First-principles data

1T-PdTe₂, -2% axial strain in the [112̄0] direction | PBEsol (remark: without LO-TO splitting) | highest-frequency Γ mode without LO–TO splitting: 187 1/cm
CdGa4P4Se (R3m), -0.5% uniaxial strain along [0001] | PBEsol (remark: without LO-TO splitting) | highest-frequency Γ mode without LO–TO splitting: 369 1/cm
CaCuAsN (No. 129) | PET-OMat-S (machine-learned potential) (remark: without LO-TO splitting) | highest-frequency Γ mode without LO–TO splitting: 756 1/cm
Pb₂Ag₂SeTeF₂ (No. 99) | PET-MAD-S 1.6 (machine-learned potential) (remark: without LO-TO splitting) | highest-frequency Γ mode without LO–TO splitting: 241 1/cm
ilmenite-type CaPbO₃ | MACE-MPA-0+D3(BJ) (machine-learned potential) (remark: without LO-TO splitting) | highest-frequency Γ mode without LO–TO splitting: 544 1/cm
LuRhH₆ (No. 166) | PET-OMat-S (machine-learned potential) (remark: without LO-TO splitting) | highest-frequency Γ mode without LO–TO splitting: 2027 1/cm
ordered In₀.₆Al₀.₄P₀.₄As₀.₆ (No. 160), under biaxial strain of -1% in the (0001) plane | PET-OMat-S+D3(BJ) (machine-learned potential) (remark: without LO-TO splitting) | highest-frequency Γ mode without LO–TO splitting: 440 1/cm
Ba₂GaNbO₆ (No. 225), under biaxial strain of -1.5% in the (111) plane | PBEsol (remark: without LO-TO splitting) | highest-frequency Γ mode without LO–TO splitting: 791 1/cm
RbK₂LaBr₆ (No. 146), using the RbK₂LaI₆ cell parameters | r2SCAN (remark: without LO-TO splitting) | highest-frequency Γ mode without LO–TO splitting: 144 1/cm
KTlPb₂Cl₆ (No. 146), under biaxial strain of +3% in the (101̄0) plane | r2SCAN (remark: without LO-TO splitting) | highest-frequency Γ mode without LO–TO splitting: 232 1/cm
In₃Al₃P₂As₄ (No. 156) | MACE-MPA-0 (machine-learned potential) (remark: without LO-TO splitting) | highest-frequency Γ mode without LO–TO splitting: 398 1/cm
FrLaS₂ (No. 194), using the FrLuS₂ cell parameters | r2SCAN (remark: without LO-TO splitting) | highest-frequency Γ mode without LO–TO splitting: 321 1/cm
MgZnSe2 (P-4m2) | PBEsol (remark: without LO-TO splitting) | highest-frequency Γ mode without LO–TO splitting: 303 1/cm
spinel MgIn₂Se₄ | HSE06 (remark: without LO-TO splitting) | highest-frequency Γ mode without LO–TO splitting: 255 1/cm
As₂SSe₂ (No. 12) | r2SCAN+D3(BJ) (remark: without LO-TO splitting) | highest-frequency Γ mode without LO–TO splitting: 338 1/cm
ordered CaIn₀.₅Ga₀.₅N (No. 99), external pressure of 3 GPa | PBEsol (remark: without LO-TO splitting) | highest-frequency Γ mode without LO–TO splitting: 706 1/cm